First-principles data

1. TaNb3C2 (Pmn21), neutral antisite Nb on the Ta sublattice, simulation box of 24 atoms: DFT-r2SCAN average outward relaxation of the first-neighbor shell around the defect 0.009 Å, displacement d_max of the most displaced host atom 0.011 Å
2. B4PAs2Sb (Pmm2), neutral As vacancy (site 1 of 2), simulation box of 32 atoms: DFT-r2SCAN average outward relaxation of the first-neighbor shell around the defect 0.160 Å, displacement d_max of the most displaced host atom 0.233 Å
3. CdZnS2 (Cm), neutral Cd vacancy (site 2 of 2), simulation box of 32 atoms: DFT-r2SCAN average outward relaxation of the first-neighbor shell around the defect -0.099 Å, displacement d_max of the most displaced host atom 0.142 Å
4. HfSnS2Te2 (P-3m1), neutral Sn-on-Hf antisite, 24-atom cell: r²SCAN+D3(BJ) average outward relaxation of the first-neighbor shell around the defect 0.059 Å, displacement d_max of the most displaced host atom 0.064 Å
5. In3GaAl3As7 (Imm2), neutral As vacancy (site 5 of 7), simulation box of 28 atoms: DFT-PBEsol average outward relaxation of the first-neighbor shell around the defect -0.187 Å, displacement d_max of the most displaced host atom 0.775 Å
6. MgScZr (P4/nmm), neutral Sc-on-Zr antisite, 24-atom cell: DFT-r2SCAN average outward relaxation of the first-neighbor shell around the defect 0.010 Å, displacement d_max of the most displaced host atom 0.020 Å
7. Sr2TiRuO6 (Fm-3m), neutral Sr vacancy, simulation box of 40 atoms: DFT-r2SCAN average outward relaxation of the first-neighbor shell around the defect 0.067 Å, displacement d_max of the most displaced host atom 0.087 Å
8. Ca2Pt3CuAs4 (P-4m2), neutral As vacancy (site 3 of 3), 30-atom cell: DFT-r2SCAN average outward relaxation of the first-neighbor shell around the defect -0.555 Å, displacement d_max of the most displaced host atom 1.487 Å
9. SrTe2 (Pnma), neutral Sr vacancy, simulation box of 24 atoms: DFT-r2SCAN average outward relaxation of the first-neighbor shell around the defect 0.023 Å, displacement d_max of the most displaced host atom 0.226 Å
10. Hg2ZnSTe2 (Cm), neutral Hg vacancy (site 1 of 4), simulation box of 36 atoms: DFT-PBEsol average outward relaxation of the first-neighbor shell around the defect -0.316 Å, displacement d_max of the most displaced host atom 0.417 Å
11. ScZrBi (I4/mmm), neutral Bi vacancy, simulation box of 30 atoms: DFT-r2SCAN average outward relaxation of the first-neighbor shell around the defect -0.047 Å, displacement d_max of the most displaced host atom 0.109 Å
12. Ru2Pt2NiAl5 (P4/mmm), neutral antisite Al on the Pt sublattice, simulation box of 40 atoms: DFT-r2SCAN (remark: doubtful: the result may have an error that comes from the set-up or the analysis) average outward relaxation of the first-neighbor shell around the defect 0.017 Å